Computed values

According to DFT-LDA, HfS4Se6Sn4 (#156) (using the Sn4GeS4Se6 cell parameters) has a theoretical band gap of 0.49 eV.